DFT results

Q: What does rev-vdW-DF2 give for a sheet of PtS2 (P-3m1) (4 layers)?
A: The cleavage energy is 0.43 J/m2.